Compound & System & Theory & Remark & Result \\
\hline
2H-stacked MoS$_2$ (P63/mmc) in which phosphorus substitutes for 2.08% of the sulfur atoms (impurity density 7.7×10²⁰ cm⁻³) & bulk layered compound, periodic impurities in the neutral charge state, lattice vectors from r2SCAN+rVV10 before doping, SOC off & HSE06 on r2SCAN+rVV10 geometries & not checked against measurements & free-hole density normalized to the dopant density (p/N$_{dop}$) 1; theoretical host bandgap before doping 1.489 eV \\
2H-MoS$_2$ (P63/mmc) with 12.5% of the Mo atoms replaced by Ta (2.3×10²¹ cm⁻³) & bulk layered compound, periodic impurities in the neutral charge state, lattice vectors from r2SCAN+rVV10 before doping, SOC off & LAK on r2SCAN+rVV10 geometries & not checked against measurements & free-hole density normalized to the dopant density (p/N$_{dop}$) 1 \\
InAs (space group F-43m) doped with Mg to 1.1×10²¹ cm⁻³ (6.25% substitution of In) & periodic dopant array, charge state q = 0, cell fixed to the undoped r2SCAN+rVV10 lattice, no SOC & DFT (r2SCAN) & not checked against measurements & free-hole density normalized to the dopant density (p/N$_{dop}$) 1 \\
2H-MoS2 (P63/mmc) with Ta on 4.17% of the Mo sites (7.7×10²⁰ cm⁻³) & bulk layered crystal, periodic array of neutral dopants, at the undoped r2SCAN+rVV10 lattice, no spin-orbit coupling & TASK on r2SCAN+rVV10 geometries & not checked against measurements & free-hole density normalized to the dopant density (p/N$_{dop}$) 1 \\
Si$_3$Ge:Ga (P-4m2, [Ga] = 3.8×10²⁰ cm⁻³, 1.04% of Si sites) & ordered alloy, periodic array of neutral dopants, site beside 2 Si and 2 Ge, at the undoped r2SCAN lattice, site symmetry mm2, no spin-orbit coupling & LAK on r2SCAN geometries & not checked against measurements; another form is close in energy, and other methods may prefer it & free-hole density normalized to the dopant density (p/N$_{dop}$) 1 \\
2H-MoTe2 (P63/mmc) with Ta on 12.5% of the Mo sites (1.6×10²¹ cm⁻³) & bulk layered crystal, periodic array of neutral dopants, at the undoped r2SCAN+rVV10 lattice, no spin-orbit coupling & HSE06 on r2SCAN+rVV10 geometries & not checked against measurements & free-hole density normalized to the dopant density (p/N$_{dop}$) 1; theoretical host bandgap before doping 1.181 eV \\
crystalline silicon (Fd-3m) with 2.3×10²⁰ cm⁻³ of aluminum impurities occupying 0.463% of the lattice sites & periodic neutral impurities, r2SCAN lattice of the undoped host, spin-orbit coupling neglected & DFT (r2SCAN) & not checked against measurements & free-hole density normalized to the dopant density (p/N$_{dop}$) 1 \\
As-site-doped InAs (F-43m) with 6.6×10²⁰ Ge atoms per cm³ (3.7% of that sublattice) & periodic dopant array, charge state q = 0, cell fixed to the undoped r2SCAN+rVV10 lattice, no SOC & TASK on r2SCAN geometries & not checked against measurements & free-hole density normalized to the dopant density (p/N$_{dop}$) 1 \\
2H-stacked WS$_2$ (P63/mmc) in which niobium substitutes for 4.17% of the tungsten atoms (impurity density 7.7×10²⁰ cm⁻³) & bulk layered compound, periodic impurities in the neutral charge state, lattice vectors from r2SCAN+rVV10 before doping, SOC off & HSE06 on r2SCAN+rVV10 geometries & not checked against measurements & free-hole density normalized to the dopant density (p/N$_{dop}$) 1; theoretical host bandgap before doping 1.576 eV \\
Ga-doped Ge (Fd-3m, 3.12 at.% substitutional Ga, 1.4×10²¹ cm⁻³) & periodic dopants in charge state q = 0, undoped lattice parameters from r2SCAN, w/o SOC, CB edge taken as E$_c$(L) & LAK on r2SCAN geometries & not checked against measurements & free-hole density normalized to the dopant density (p/N$_{dop}$) 1 \\
4H-SiC (P63mc) with B on 0.781% of the Si sites (3.8×10²⁰ cm⁻³) & periodic array of neutral dopants, site beside 4 C (hexagonal), at the undoped r2SCAN lattice, site symmetry 3m, no spin-orbit coupling & DFT (r2SCAN) & not checked against measurements; another form is close in energy, and other methods may prefer it & free-hole density normalized to the dopant density (p/N$_{dop}$) 1 \\
Si$_3$Ge:B (P-4m2, [B] = 1.9×10²⁰ cm⁻³, 1.56% of Ge sites) & periodically doped ordered alloy, neutral impurities, r2SCAN cell parameters from before doping, excluding SOC & LAK on r2SCAN geometries & not checked against measurements & free-hole density normalized to the dopant density (p/N$_{dop}$) 1 \\